Simulation summary

compound & system & theory & remark & result \\
\hline
α-quartz SiO$_2$ & C$_{\mathrm{Si}}$–Sn$_{\mathrm{Si}}$ pair, q = 0, point group C1 & HSE06 at r2SCAN's lattice & the structure may be metastable in r2SCAN & ⟨d(C–O)⟩ over 4 O neighbors of the defect C 1.385 Å \\
low-density amorphous structure of InGaZnO$_4$ at 5.53 grams per cubic centimetre & O atom (bonded to 1 Ga and 2 Zn at 1.84 to 1.97 Å), non-defective cell, melt-quench realization 8 & LAK on r2SCAN geometries & such values missed their lab check; a learned potential made the glass & ¹⁷O quadrupole coupling C_Q (eQV_zz/h) 5.18 MHz \\